DFT results

Calculations on K$_{2}$MgSn$_{2}$S$_{6}$ in C2/m, monoclinic (T = 300 K) with r2SCAN+rVV10 yield a median speed (heat carriers along the best direction) of 2.2 km/s and a median lifetime (heat carriers along the best direction) of 6.7 ps.
Calculations on Al2Se2S in Imm2 (at 300 K) with r2SCAN+rVV10 yield a median speed (heat carriers along the worst direction) of 1.6 km/s and a median lifetime (heat carriers along the worst direction) of 31 ps.